Computed values

* BaO (F-43m): rigid-ion Morse (force field) volume 28.6 Å3/atom
* GaAs, biaxial ε∥ = +2%, (110) plane: r2SCAN total energy per atom referenced to zero strain 8.707 meV/atom, avg. in-plane stress (+ = tension) 3.080 GPa